We ran LDA on monoclinic Cu2InGaO4 (C2/m, No. 12) (7.5 GPa) and found that its mean atomic volume is 11.5 A^3/atom.